Simulation summary

Crystal	Symmetry	Functional	Result
TaWGe	P-62m	r²SCAN	per-atom electron population of the occupied Ta(5d) states 4.0; tantalum 5d band centre (filled states only, Fermi level at zero) -2.84 eV; per-atom electron population of the occupied W(5d) states 5.2; tungsten 5d band centre (filled states only, Fermi level at zero) -2.49 eV; per-atom electron population of the occupied Ge(4s) states 1.2; germanium 4s band centre (filled states only, Fermi level at zero) -10.22 eV
RbBCl3	#58	r2SCAN+rVV10	n-type DOS effective mass 2.4 mₑ; N_c at 300 K 9.5e+19 per cm³; ΔE to next CB 0.00 eV; m_h* 4.3 mₑ; density-of-states mass m_d* for holes 7.4 mₑ; effective DOS N_v (T = 300 K) 5e+20 per cm³
Sc7Fe2Se2	#44	r²SCAN	avg. Bader charge (Sc) 1.27 e; avg. Bader charge (Fe) -2.81 e; avg. Bader charge (Se) -1.63 e
Tl3Bi2PuSe6	#12	r2SCAN+rVV10	V_zz(Bi) -4.28 ×10²¹ V/m²; asymmetry parameter of the electric field gradient at Bi 0.01; Bi quadrupolar coupling magnitude 43.7 MHz; highest nuclear quadrupole resonance frequency of bismuth 7.28 MHz
MgCo4(P2O7)4	#1	r2SCAN+U	pressure derivative of the band gap -69.1 meV/GPa; calculated change in band gap per unit volumetric strain 3.68 eV; calculated direct band gap deformation potential ∂E_g,dir/∂ln V 2.92 eV; slope of ln(magnetic moment) vs. ln(volume) 0.31; bulk modulus under hydrostatic loading 53.2 GPa
W3MoTe4Se4	P3m1	r2SCAN+rVV10	m_e* in the ab plane 0.31 mₑ
TlPb2LaBr8	#10	r2SCAN+rVV10	hole effective mass along [010] 0.59 mₑ; hole mass m_h at 16 degrees from [101] 1.2 mₑ; hole mass m_h at 18 degrees from [10−1] 3.2 mₑ
Sc4SbPTe2	#10	r²SCAN	⟨V_Bader⟩(Sc) 12.0 Å^3; ⟨V_Bader⟩(Sb) 36.6 Å^3; ⟨V_Bader⟩(P) 30.3 Å^3; ⟨V_Bader⟩(Te) 37.8 Å^3
K4InI5	#139	r2SCAN+rVV10	distance to the convex hull 14 meV/atom; cohesion energy 2.81 eV/atom; calculated density 3.53 g/cm^3; ΔH_f (incl. SOC) -1.430 eV/atom
Ni9Zn2Sn	#123	r²SCAN	V/N 11.6 Å³/atom
Sr4Ca	R-3m	r²SCAN	magnetization 0.028 T; spin polarisation P(E_F) -15 %
yttrium orthoniobate	#141	r2SCAN shifted to the HSE06 gap	refractive index in the long-wavelength limit 1.95; electronic dielectric constant 3.80; refractive index at 589 nm 1.98; double refraction at long wavelengths 0.140; Δn at 589 nm 0.150; Abbe number (ν_d) 40